Q: What does BEEF-vdW give for the neutral Ta vacancy in Cr2WTa (Fm-3m) (32-atom supercell, referenced to the pure elements)?
A: The defect formation enthalpy ΔH_f is 4.72 eV.

Task: estimate the MS1 result for a neutral Y interstitial in CaYSc2Se4 (P2/m) (32-atom cell, from the pure elements) (remark: doubtful: it includes the strain energy of another functional's geometry).
Answer: defect formation enthalpy ΔH_f 4.38 eV

Task: estimate the MACE-MPA-0 (machine-learned potential) result for the neutral Se vacancy (next to 2 Cu and 2 Pd) in Cu2PdSe4 (Imma) (28-atom supercell, referenced to the pure elements).
Answer: defect formation enthalpy ΔH_f 0.85 eV

Q: What does SOGGA give for the neutral Al vacancy (site 1 of 2) in Al2GaBAs4 (R3m) (32-atom supercell, referenced to the pure elements) (remark: doubtful)?
A: The defect formation enthalpy ΔH_f is 2.82 eV.

Q: What does GGA-PBEsol give for the neutral O self-interstitial in SrLi2SiO4 (I-42m) (32-atom supercell, referenced to the pure elements)?
A: The defect formation enthalpy ΔH_f is 1.49 eV.

Task: estimate the r²SCAN result for the neutral Sn vacancy (next to 4 Si) in Sn2GeSi9 (P1) (24-atom supercell, referenced to the pure elements) (remark: doubtful).
Answer: defect formation enthalpy ΔH_f 3.18 eV

Task: estimate the r2SCAN+rVV10 result for the neutral Sb vacancy (site 1 of 2) in Ga7P2As3Sb2 (P1) (28-atom supercell, referenced to the pure elements).
Answer: defect formation enthalpy ΔH_f 2.96 eV

Q: What does MACE-MPA-0 (machine-learned potential) give for a neutral Ti-on-Hf antisite in Ti2HfSiO8 (Cmm2) (48-atom supercell, referenced to the pure elements)?
A: The defect formation enthalpy ΔH_f is 1.19 eV.

Q: What does HSE give for neutral B in an interstitial position in SnGa3Zn4La2 (P-4m2) (30-atom supercell, referenced to the pure elements) (remark: doubtful: it includes the strain energy of another functional's geometry)?
A: The defect formation enthalpy ΔH_f is 3.17 eV.

Q: What does r²SCAN give for the neutral W vacancy (next to 4 S and 2 Te) in a sheet of W2NbS5Te (27-atom supercell, referenced to the pure elements)?
A: The defect formation enthalpy ΔH_f is 4.52 eV.

Q: What does PET-OMat-S (machine-learned potential) give for a neutral C vacancy in Zr3AlCN (P-3m1) (36-atom cell, from the pure elements)?
A: The defect formation enthalpy ΔH_f is 2.37 eV.

Q: What does r2SCAN+SOC give for the neutral Ca vacancy (site 2 of 2) in ordered CaAuP0.5Sb0.5 (P3m1) (24-atom supercell, referenced to the pure elements) (remark: doubtful: it includes the strain energy of another functional's geometry)?
A: The defect formation enthalpy ΔH_f is 3.20 eV.